| crystal | space group | case | method | remark | result |
|---|---|---|---|---|---|
| amorphous Si3N4 surface with 4.3 NH2 nm⁻² and 4.3 NH nm⁻² | - | reaction Mo(CO)6 → MoC6O6(NH2)* (in which the surface's Si-N bond parts, with what it took from the surface in brackets) at a full inhibitor layer of trichloro(propyl)silane (bound by Si(nPr)Cl3 + H* → SiC3H7Cl2* + HCl; 2.6 per nm²), 1.16 nm² cell, gas at 10 Pa | transition-state theory on HSE06-D3(BJ)//r2SCAN+rVV10 | not checked against measurements; a higher saddle may lie on the way; an unconfirmed saddle; its edge-sharing tetrahedra may be unusually reactive; one patch of a glass that a learned potential made; the slab has a lower form; with estimated vibrations | log10 of the first-order rate constant for reaction of the adsorbed species, in s⁻¹, at 250 °C -19.1 |
| low-density amorphous InGaZnO4 (5.24 g/cm³) | - | O atom (bonded to 1 In, 1 Ga and 1 Zn; to 2 In, 1 Ga and 1 Zn without the defect; 2.63 Å from the defect) at an O vacancy holding two H (charge +2; as one H on metal and a hydroxyl; the missing O was bonded to 2 In and 2 Zn; nearest metals Zn at 1.9 Å, Zn at 2.0 Å, In at 2.3 Å, In at 2.7 Å and Ga at 3.5 Å) | DFT (r2SCAN) | not checked against measurements; a learned potential made the glass; without the cell's charged background, about 0.2 eV higher per unit of positive charge; with the core hole its sign may differ | initial-state O 1s core-level binding energy shift relative to the O average in the defect-free film -0.01 eV; O 1s binding energy shift in the initial-state approximation, relative to the same atom without the defect -0.51 eV |
| gas-phase reaction ZnH(NiPr2) → ZnH2 + iPrN=CMe2 | - | - | PBE0-D3(BJ) | not checked against measurements | enthalpy of reaction at 298 K 100.7 kJ mol⁻¹; ΔrS(298 K, 1 bar) 156 J/(mol K) |
| one Ne atom on free-standing monolayer h-BN with a six-atom hole (one ring) whose 6 rim atoms each carry one H | - | - | transition-state theory on RPBE-D3(0) on r2SCAN+rVV10 geometries | not checked against measurements; rough, by a factor of ten or more; no tunnelling | base-10 logarithm of the membrane-crossing rate per opening in s⁻¹ from the gas phase at 1 bar and 25 °C -4.0; base-10 logarithm of the membrane-crossing rate per opening in s⁻¹ from the gas phase at 1 bar and 400 °C 1.8 |
| beta-Ga2O3 | C2/m, no. 12 | C on the O site paired with C on the O site, charge -2, at a 3-fold site of O, Ci but nearly C2h symmetry | HSE06 at r2SCAN's lattice | - | carbon–carbon bond distance in the defect centre 1.573 Å |
| rearranged form of amorphous SiO2 with F, after adsorbing 4.1 HF per nm² | - | reaction HF(g) → HF(surface, split or whole), 1.45 nm² cell | RPBE//r2SCAN+rVV10 | not checked against measurements; a rebuilt layer, which a real surface needn't reach; one patch of a glass that a learned potential made | mean energy change of the reaction on going from zero to this coverage -0.50 eV; mean differential reaction energy over the coverage step from 2.8 per nm² to this coverage -0.49 eV |
| NH3-assisted hydrolysis of the Si–C bond in Si(OSiH3)3-CH3 (a low-k organosilicate cluster model) in aqueous solution | - | 3 further explicit waters, etchant at 1 mol/L, associative path | LC-ωPBE-D3(BJ)/SMD//B3LYP-D4 | this method missed its lab check; the change with temperature is unreliable | log10 of the per-bond transition state theory rate in s⁻¹ at 80 °C in 1 M etchant -14.8 |
| vacuum-separated ZrO2 (110) slab containing 6 cation planes and constructed from the tetragonal structure (space group P42/nmc) | - | indexed on a 3.6 × 3.6 × 5.2 Å cell, with 2 HF taken up on each face per 26 Å² cell | one-shot HSE06 on r2SCAN+rVV10 orbitals and geometries | this method missed its lab check; sensitive to the arrangement of H; the k-mesh can miss a band edge | ionization energy (IE) from the bulk VBM to the mean vacuum level of the two faces 8.30 eV |
| gas-phase reaction Pt(acac)2 → Pt(CH3C(O)CHCO)(acac) + CH3 | - | acac: acetylacetonate | a collision-limit estimate on r2SCAN-D4//PBE0-D3(BJ) with Lindemann falloff | not checked against measurements | log₁₀ kub (s⁻¹), upper bound at T = 300 °C and p(N2) = 100 Pa -6.4 |
| TiN(001)/m-ZrO2(010)/TiN(001) stack with 5.5 extra O atoms per nm² | - | Ti atom (bonded to 1 O at 1.98 Å and 5 N at 2.04 to 2.20 Å; 3.1 Å from the defect's centre; in the electrode's outer plane) at C on O's site (0.8 Å outside the electrode's outer plane) in a stack | r2SCAN ΔSCF | atoms' shifts narrowly missed their lab check; one small model of the interface; includes a wider rearrangement of the stack; atoms move off their sites | titanium 2p3/2 photoelectron binding energy Eb below the Fermi level, calibrated to one experimental reference line 455.80 eV; Ti 2p binding energy shift with respect to the average peak position within the electrode without the defect 0.76 eV |
| the reaction H2* → 2 H* on Al/Rh-terminated RhAl(110) | - | - | RPBE//rev-vdW-DF2 | it probably has a faster way to split | forward barrier Ea,fwd, referenced to the adsorbed reactant 0.02 eV; Ea,app (from the gas-phase reactant) -0.28 eV |
| H2O adsorbate on a clean RuO2(110) substrate | - | coverage 0.85 per nm², intact | RPBE | the same calculation in r2SCAN+rVV10 missed its lab check; the slab's magnetism is unchecked | adsorption energy E_ads (negative = exothermic) -0.71 eV |
| perovskite BaTiO3 with 1 Ba for Ti and 1 O vacancy in 8 formula units | - | lowest arrangement found, stress-free, space group Cm, pseudocubic axes a ≤ b ≤ c | r2SCAN+rVV10 | not checked against measurements; an anion lies between two sites, so this means little; the cell is polar, so this may be a frozen ferroelectric's response; includes local shifts around the defects | polarization P from ionic displacements and formal charges 33.9 μC/cm² |
| D03 LaMg3 | - | r2SCAN structure | PBEsol + Boltzmann transport with a constant mean free path | the same calculation in r2SCAN missed its lab check | apparent carrier concentration from the magnitude of the mean Hall coefficient at 295 K 3.20 ×10²² cm⁻³; Hall mobility at 295 K normalized to a 1 nm mean free path 1.16 cm² V⁻¹ s⁻¹ |
| wurtzite AlN with Zn on 16.7% of the cation sites and Ti on 16.7% of the cation sites | - | (0001) film at +1% biaxial strain, one quasi-random Al32Zn8Ti8N48 cell | DFT-LDA | not checked against measurements | cell parameter a 3.174 Å; unit-cell parameter c 4.938 Å |
| amorphous In-Zn-O with In:Zn = 1:3 | - | In atom (neighbours O at 2.03, 2.11, 2.15, 2.20 and 2.31 Å; H at 2.35 Å; nearest metal Zn at 2.85 Å; 2.35 Å from the defect) at interstitial H (charge 0; as H on metal; nearest metals Zn at 1.8 Å, Zn at 2.0 Å, In at 2.3 Å, In at 3.0 Å and Zn at 3.1 Å) | DFT (r2SCAN) | a learned potential made the glass; the structure isn't a minimum in HSE06; this form is never the stable one in HSE06 | l = 0 component of the spin population in the atom's PAW augmentation sphere -0.003 electrons; p component of the local spin magnetization in the PAW sphere -0.004 electrons; d contribution to the atomic spin moment inside the PAW sphere 0.004 electrons |